DFT results

Task: estimate the LAK on r2SCAN geometries result for an O atom (bonded to 4 Zn; 3.22 Å from the defect) at an O vacancy (charge +2; the missing O was bonded to 5 Zn; nearest metals Zn at 2.3 Å, Zn at 2.3 Å, Zn at 2.4 Å, Zn at 2.6 Å and Zn at 2.7 Å) in amorphous Ga-Zn oxide (Ga:Zn = 1:5) (remark: such values missed their lab check; a learned potential made the glass; includes a lasting rearrangement of the glass).
Answer: NQCC C_Q for ¹⁷O 1.21 MHz